When GaGeSe in R-3m is calculated with r2SCAN with spin-orbit coupling, the band gap by r2SCAN with spin-orbit coupling is 0.65 eV.
When VFe2Al3 intermetallic in P-3m1 is calculated with r2SCAN with spin-orbit coupling, the band gap by r2SCAN with spin-orbit coupling is 0.00 eV.